Compound & Space group & Method & Remark & ΔH$_f$ [eV atom⁻¹] \\
\hline
HfPt$_2$SSe$_5$ & No. 156 & rev-vdW-DF2 & - & -0.70 \\
TiCo$_7$ & No. 225 & LDA & - & -0.09 \\
Fe$_7$Co$_9$ & No. 139 & PBEsol & doubtful & 0.07 \\
Ti$_3$N$_4$ & No. 62 & PBEsol & - & -1.49 \\
Ag$_2$CdSnTe$_4$ & No. 121 & LDA & doubtful: it includes the strain energy of another functional's geometry & -0.06 \\
Sr$_4$Ag$_3$Sn & No. 25 & HSE06 & doubtful: it includes the strain energy of another functional's geometry & -0.35 \\
Y$_2$Pd$_3$ZnSi$_4$ & No. 115 & LDA & - & -0.88 \\
LaAuTe$_2$ & No. 166 & PBEsol & - & -0.74 \\
PbCdSeTe & No. 115 & r2SCAN & - & -0.46 \\
BaLi$_4$P$_2$ & No. 166 & PET-OMat-S (machine-learned potential) & - & -0.82 \\
CoPt$_3$Ni$_4$ & No. 123 & PBEsol & - & -0.04 \\
RbLiMoO$_4$ & No. 159 & vdW-DF-cx & - & -2.31 \\
C$_2$H$_4$N$_2$S$_2$ & No. 14 & r2SCAN & doubtful: it includes the strain energy of another functional's geometry & 0.01 \\
ReTi$_4$Se$_8$ & C2/m & PBEsol & - & -0.98 \\
SrPd3B & Imma & r2SCAN & - & -0.50 \\
TiNb$_2$PtCu$_6$ & No. 99 & r2SCAN & - & -0.08 \\